Relaxed structures from a DFT study of gaseous Zr(SiH3)(NMe2)3; name: tris(dimethylamido)(silyl)zirconium

They can include metastable forms and fragments. An ion may have rearranged or come apart. Learned potentials proposed many of the starting structures.

The cation of Zr(SiH3)(NMe2)3 (6 C, 21 H, 3 N, 1 Si and 1 Zr atoms, charge +1, doublet), relaxed in ωB97X-D3(BJ):
32
pbc="F F F"
Zr 0.398 -0.238 0.747
Si -0.831 0.48 -1.546
H -2.206 0.917 -1.202
H -0.85 -0.708 -2.436
H -0.047 1.589 -2.145
C -2.563 -1.579 0.725
N -1.114 -1.558 0.639
C -0.55 -2.826 0.182
H -2.903 -2.349 1.44
H -2.947 -0.603 1.052
H -3.009 -1.81 -0.259
H -0.882 -3.082 -0.839
H 0.558 -2.783 0.169
H -0.826 -3.651 0.861
C 0.217 3.005 0.727
N -0.121 1.659 1.154
C -1.297 1.611 2.019
H 1.089 2.993 0.06
H 0.447 3.647 1.595
H -0.626 3.463 0.18
H -1.145 2.212 2.931
H -2.204 1.972 1.504
H -1.499 0.572 2.353
C 2.783 0.658 -0.437
N 1.882 -0.483 -0.582
C 2.222 -1.337 -1.706
H 2.745 1.328 -1.314
H 2.513 1.263 0.453
H 3.824 0.326 -0.289
H 1.509 -2.168 -1.792
H 2.195 -0.765 -2.651
H 3.237 -1.755 -1.591

The anion of Zr(SiH3)(NMe2)3 (6 C, 21 H, 3 N, 1 Si and 1 Zr atoms, charge -1, doublet), relaxed in ωB97X-D3(BJ):
32
pbc="F F F"
Zr -0.166 0.404 -0.246
Si -1.683 1.522 -2.232
H -3.179 1.253 -2.306
H -1.24 0.939 -3.567
H -1.688 3.003 -2.583
C -0.425 -2.449 0.805
N -0.979 -1.539 -0.167
C -1.933 -2.2 -1.021
H 0.1 -3.317 0.34
H 0.313 -1.932 1.446
H -1.199 -2.878 1.485
H -2.793 -2.623 -0.451
H -2.342 -1.49 -1.756
H -1.485 -3.053 -1.585
C 0.315 2.379 1.965
N -0.492 1.227 1.65
C -1.42 0.881 2.692
H 0.972 2.635 1.111
H 0.978 2.216 2.846
H -0.292 3.286 2.183
H -0.909 0.637 3.652
H -2.139 1.701 2.917
H -2.006 -0.004 2.394
C 2.113 -0.389 -2.096
N 1.853 0.159 -0.788
C 3.041 0.289 0.008
H 2.602 -1.39 -2.052
H 1.168 -0.513 -2.655
H 2.766 0.265 -2.716
H 2.792 0.674 1.013
H 3.572 -0.682 0.151
H 3.786 0.989 -0.437

The neutral form of Zr(SiH3)(NMe2)2 (4 C, 15 H, 2 N, 1 Si and 1 Zr atoms, doublet), relaxed in ωB97X-D3(BJ):
23
pbc="F F F"
Zr -0.318 -0.014 0.273
Si -2.25 -0.265 2.257
H -1.93 0.445 3.539
H -3.589 0.282 1.851
H -2.537 -1.681 2.664
C 2.003 1.989 -0.567
N 0.909 1.581 0.284
C 0.624 2.5 1.371
H 1.805 2.967 -1.047
H 2.95 2.078 0
H 2.162 1.25 -1.369
H -0.225 2.127 1.98
H 1.484 2.611 2.057
H 0.341 3.505 1.003
C 0.773 -1.673 -2.215
N -0.119 -1.476 -1.095
C -1.081 -2.545 -0.903
H 1.473 -0.826 -2.302
H 1.374 -2.595 -2.101
H 0.218 -1.748 -3.17
H -0.59 -3.516 -0.701
H -1.73 -2.329 -0.029
H -1.747 -2.668 -1.778

The cation of Zr(SiH3)(NMe2)2 (4 C, 15 H, 2 N, 1 Si and 1 Zr atoms, charge +1, singlet), relaxed in ωB97X-D3(BJ):
23
pbc="F F F"
Zr 0.125 -0.337 0.663
Si -2.137 -0.267 2.19
H -1.978 0.519 3.445
H -3.152 0.423 1.336
H -2.658 -1.623 2.52
C 1.937 1.908 -0.608
N 0.996 1.388 0.375
C 0.549 2.371 1.367
H 1.478 2.722 -1.193
H 2.839 2.302 -0.109
H 2.245 1.113 -1.303
H -0.149 1.906 2.092
H 1.404 2.771 1.938
H 0.01 3.205 0.89
C 0.763 -1.567 -2.167
N 0.027 -1.489 -0.912
C -1.07 -2.455 -0.79
H 1.582 -0.833 -2.178
H 1.196 -2.572 -2.299
H 0.098 -1.357 -3.021
H -0.694 -3.488 -0.865
H -1.573 -2.352 0.193
H -1.836 -2.29 -1.564

The anion of Zr(SiH3)(NMe2)2 (4 C, 15 H, 2 N, 1 Si and 1 Zr atoms, charge -1, triplet), relaxed in ωB97X-D3(BJ):
23
pbc="F F F"
Zr 0.209 -0.359 0.643
Si -2.32 0.052 1.635
H -2.418 0.857 2.92
H -3.378 0.769 0.804
H -3.098 -1.197 2.015
C 1.726 2.223 -0.568
N 1.093 1.507 0.503
C 1.015 2.263 1.733
H 1.194 3.167 -0.822
H 2.778 2.501 -0.331
H 1.749 1.604 -1.482
H 0.512 1.664 2.518
H 2.015 2.541 2.129
H 0.425 3.199 1.62
C 0.424 -1.655 -2.303
N 0.012 -1.691 -0.928
C -0.732 -2.882 -0.583
H 0.977 -0.722 -2.513
H 1.095 -2.503 -2.568
H -0.437 -1.694 -3.007
H -0.146 -3.813 -0.737
H -1.021 -2.854 0.486
H -1.674 -2.977 -1.166
